At the PBEsol+D3 level, NaTlS in P3m1 shows a harmonic mean of the directional hole effective masses of 0.677 m_0.
At the r²SCAN+D3(BJ) level, YBr$_2$Cl in P1 shows a harmonic mean of the directional hole effective masses of 1.336 m_0.
At the DFT (r2SCAN) level, Cs$_3$TeO$_4$Cl in P$\bar{4}$3m (remark: doubtful) shows a harmonic mean of the directional hole effective masses of 4.320 m_0.
According to HISS, ordered Mo$_{0.5}$W$_{0.5}$O$_3$ in P$\bar{1}$ (remark: doubtful) has a harmonic mean of the directional hole effective masses of 1.494 m_0.
At the DFT (PBEsol) level, Mg3Cd2HgS6 in P3m1 shows a harmonic mean of the directional hole effective masses of 0.426 m_0, a G$_{Hill}$ of 16.93 GPa, a Young's modulus E in the Hill approximation of 46.38 GPa, an elastic stiffness c11 of 83.96 GPa and an elastic stiffness c12 of 51.34 GPa.
According to DFT (r2SCAN), RbBaHgAs in F-43m has a harmonic mean of the directional hole effective masses of 0.410 m_0.
According to DFT (r2SCAN), HgGaAlTeSe3 in P1 has a harmonic mean of the directional hole effective masses of 0.353 m_0, a highest Γ-point phonon frequency of the simulation cell of 358.6 1/cm and a mixing energy relative to HgGaAlTe$_4$ and HgGaAlSe$_4$ in the I$\bar{4}$ structure of 8.059 meV/atom.
At the DFT (PBEsol) level, Mg6GeO8 in Fm-3m shows a harmonic mean of the directional hole effective masses of 1.135 m_0, a G$_{Hill}$ of 104.8 GPa, a Young's modulus E in the Hill approximation of 252.4 GPa, an elastic stiffness c11 of 256.8 GPa, an elastic stiffness c12 of 85.08 GPa and an elastic stiffness c44 of 119.7 GPa.
According to EV93, Au$_2$SnS$_2$Se in Cmc2$_1$ has a harmonic mean of the directional hole effective masses of 1.111 m_0.
At the r²SCAN+D4 level, Be$_2$ZnCdSe$_4$ in I$\bar{4}$ shows a harmonic mean of the directional hole effective masses of 0.364 m_0, a highest Γ-point phonon frequency of the simulation cell of 509.8 1/cm and a mixing energy relative to BeCdSe$_2$ and BeZnSe$_2$ in the I$\bar{4}$2d structure of 10.79 meV/atom.
At the DFT (PBEsol) level, InB$_4$P$_4$Sb in I$\bar{4}$ shows a harmonic mean of the directional hole effective masses of 0.451 m_0, a G$_{Hill}$ of 96.94 GPa, a Young's modulus E in the Hill approximation of 231.7 GPa, an elastic stiffness c11 of 236.0 GPa and an elastic stiffness c12 of 59.01 GPa.
According to r²SCAN+D4, TeSO$_4$ in Ima2 has a harmonic mean of the directional hole effective masses of 3.759 m_0.
At the vdW-DF-cx level, Bi$_3$SbSe$_3$Te$_3$ in R3m shows a harmonic mean of the directional hole effective masses of 0.322 m_0.
At the DFT (r2SCAN) level, Mg$_2$CdZn$_3$S$_6$ in P3m1 shows a harmonic mean of the directional hole effective masses of 0.674 m_0.
According to DFT (r2SCAN), monoclinic PdLiKO₂ in C2/m, No. 12 (remark: doubtful) has a harmonic mean of the directional hole effective masses of 2.364 m_0.
At the DFT (r2SCAN) level, Cs$_2$N$_3$Br in P4/mbm (remark: doubtful) shows a harmonic mean of the directional hole effective masses of 3.309 m_0.
At the mBJ level, RbLiWO$_4$ in I$\bar{4}$ (remark: doubtful) shows a harmonic mean of the directional hole effective masses of 6.189 m_0.
At the mTASK level, orthorhombic HRhSe₂ in Pmn2₁, No. 31 shows a harmonic mean of the directional hole effective masses of 0.778 m_0.